HSE06 ΔSCF on r2SCAN geometries gives an O atom (neighbours Ga at 1.90 Å (which has 5 O), Zn at 2.03 Å (5 O), In at 2.08 Å (4 O); 2.6 Å from the defect) at an O vacancy holding one H (charge +1; as H on metal; the missing O was bonded to 2 In, 1 Ga and 1 Zn; nearest metals In at 2.0 Å, Zn at 2.1 Å, Ga at 2.2 Å, In at 2.8 Å and Zn at 3.2 Å) in InGaZnO$_4$ in the amorphous phase (remark: not checked against measurements; a learned potential made the glass; without the cell's charged background, about 0.2 eV higher per unit of positive charge) an O 1s binding energy relative to the average for oxygen in the defect-free film of -0.19 eV.